Calculated properties

| formula | symmetry | case | functional | remark | result |
|---|---|---|---|---|---|
| ordered Mg0.8Zn0.2S | R-3m | - | PBEsol | - | CBM effective mass 0.35 m_0 |
| BaLaTe2F | P4/nmm | - | PET-MAD-S 1.6+D3(BJ) (machine-learned potential) | - | compression modulus 41 GPa |
| BaSrLa2N2O2 | R3m | R3m order with 10% unlike pairs | optB88-vdW | doubtful: it includes the strain energy of another functional's geometry | formation enthalpy -2.32 eV/atom |
| Pb5CdSeTe5 | P3m1 | -1.6% biaxial strain in the (0001) plane | PBEsol | - | CBM effective mass 0.16 m_0 |